{"compound": "Cs2PtF6", "space_group": "Fm-3m", "method": "vdW-DF", "electron effective mass [electron masses]": 4.28}
{"compound": "RbMg4As3", "space_group": "P4/mmm, No. 123", "system": "in the unit cell of RbMg4Sb3", "method": "hybrid DFT (HSE06)", "electron effective mass [electron masses]": 0.15}
{"compound": "Li2MnSiSe4", "space_group": "I-42m, No. 121", "system": "+0.75% equibiaxial strain in (001)", "method": "DFT-PBEsol", "electron effective mass [electron masses]": 1.40}
{"compound": "ZrMo2O8", "space_group": "C2/m", "system": "+1.6% uniaxial strain along [001]", "method": "DFT (LDA)", "electron effective mass [electron masses]": 0.97}
{"compound": "K2CN2", "space_group": "C2/m", "method": "DFT-PBEsol", "electron effective mass [electron masses]": 0.72}
{"compound": "Ba2GaNbO6", "space_group": "P4/mmm, No. 123", "method": "r2SCAN+D3(BJ)-ATM", "remark": "doubtful", "electron effective mass [electron masses]": 0.45}
{"compound": "CFN", "space_group": "I4mm", "method": "N12", "electron effective mass [electron masses]": 0.86}
{"compound": "Sr4Li3AgTe4F4", "space_group": "I-42m, No. 121", "method": "DFT (r2SCAN)", "electron effective mass [electron masses]": 0.35}